Computed values

compound & case & theory & remark & result \\
\hline
F-transfer step from adsorbed MoOF3 to the Mo(111) surface, MoOF3* → MoOF2* + F* & - & harmonic transition-state theory on RPBE//rev-vdW-DF2 & no saddle was found on the path & log10 of the backward rate constant in s⁻¹ (300 °C, per site at unit coverages) 6.1 \\
reaction Ru(CH2CHCHCH2)(PhEt)* → Ru(cyclo[C(CHCH3)CHCHCHCHCH])(CH2CHCHCH2)* + H* on Ru(10-11) & PhEt: ethylbenzene & harmonic transition-state theory on rev-vdW-DF2 & this method missed its lab check on barriers; a bond is so stretched that an adsorbate may be little more than its pieces; the barrier may be far too high, as the path may not begin at the reactant's lowest pose & log10 of the backward rate constant in s⁻¹ (300 °C, per site at unit coverages) 1.1 \\
elementary step SiCl3OCH(CH3)2* → SiCl2OCH(CH3)2* + Cl* over the silicon-terminated (021) facet of C49-phase TiSi2 (axis convention a < c < b) & - & harmonic transition-state theory on RPBE//rev-vdW-DF2 & the saddle is mainly another motion than the bond's breaking & log10 of the backward rate constant in s⁻¹ (300 °C, per site at unit coverages) -0.3; log10 of the reaction probability per collision from the gas (300 °C) -17.5 \\
dissociation of SiBr2Cl2* into SiBrCl2* and Br* on Si-terminated hexagonal MoSi2(10-11) & - & harmonic transition-state theory on RPBE//rev-vdW-DF2 & the surface itself rearranges & log10 of the backward rate constant in s⁻¹ (300 °C, per site at unit coverages) 0.5; log10 of the reaction probability per collision from the gas (300 °C) -15.1 \\